Simulation summary

We ran r2SCAN+rVV10 on H$_2$O/α-cristobalite SiO$_2$(101) with 4.9 Si–H nm⁻² (coverage 0.61 per nm², intact) and found that its shortest H-bond length, O-H···O, measured from the adsorbate's H to the acceptor O is 2.09 Å and its largest O-H bond length change upon adsorption is 0.005 Å.
We ran r2SCAN+rVV10 on 2,2,6,6-tetramethyl-3,5-heptanedione (enol) adsorbed on Si(100)-(2×1), with one OH and one H on each dimer, and every OH on the same side of the row (coverage 0.42 per nm², intact) and found that its shortest O-H···O hydrogen bond length, from surface H to acceptor O is 1.67 Å, its largest C-O bond length change upon adsorption is 0.014 Å, its maximum change in C–C bond length upon adsorption is -0.012 Å and its largest O-H bond length change upon adsorption is -0.010 Å.
When HexSH adsorbed on β-Si3N4(0001) with 6.0 F and 6.0 NH per nm² (coverage 0.67 per nm², intact) is calculated with r2SCAN+rVV10, the shortest N-H···S hydrogen bond length, from surface H to acceptor S is 2.61 Å.
We ran r2SCAN+rVV10 on HF on fluorinated α-Al$_2$O$_3$(0001) with 15.3 bridging F/nm² (coverage 0.73 per nm², intact) and found that its shortest H-bond length, F-H···F, measured from the adsorbate's H to the acceptor F is 1.92 Å and its largest F-H bond length change upon adsorption is 0.003 Å.
When XeF$_2$ on the OH/H-terminated Si$_{0.5}$Ge$_{0.5}$(100) surface (OH on each dimer's Si, H on its Ge, on alternate sides of the row) (coverage 0.82 per nm², intact) is calculated with r2SCAN+rVV10 (remark: one random arrangement of the alloy; at best metastable, as a reacted form is lower in r2SCAN+rVV10), the shortest O-H···F hydrogen bond length, from surface H to acceptor F is 1.75 Å and the largest Xe-F bond length change upon adsorption is 0.039 Å.
We ran r2SCAN+rVV10 on acetic acid adsorbed on TiN(111), with a full layer of NH in the places of the next N (coverage 1.08 per nm², intact) (remark: an idealized termination) and found that its shortest H···N hydrogen-bond distance (adsorbate O-H donor) is 1.86 Å, its largest O-H bond length change upon adsorption is 0.032 Å, its largest C-O bond length change upon adsorption is -0.022 Å and its largest C-H bond length change upon adsorption is -0.006 Å.
We ran r2SCAN+rVV10 on SiMe3(OEt) adsorbed on 4H-SiC(0001), with one OH on each top Si atom (coverage 1.02 per nm², intact) (remark: an idealized termination) and found that its shortest O-H···O hydrogen bond length, from surface H to acceptor O is 1.88 Å, its largest C-O bond length change upon adsorption is 0.018 Å and its largest Si-O bond length change upon adsorption is 0.011 Å.